First-principles data

Compound	Symmetry	Case	Method	Volume per atom [Å^3/atom]
Ge2 Ni2 Pd1 Ru1 Si2	Pm	under 5 GPa	DFT (PBE)	13.6